Calculated properties

HSE06 on r2SCAN geometries predicts that a Ga atom (bonded to 4 O; 3.24 Å from the defect) at an O vacancy holding two H (charge 0; as two H on metals; the missing O was bonded to 2 In and 1 Ga; nearest metals Ga at 1.8 Å, In at 2.3 Å, In at 2.4 Å, Ga at 3.2 Å and Ga at 3.4 Å) in InGaZnO₄ (amorphous, low density, 5.24 g/cm³) (remark: such values missed their lab check; a learned potential made the glass) has a ⁷¹Ga quadrupolar coupling constant C_Q of -16.6 MHz.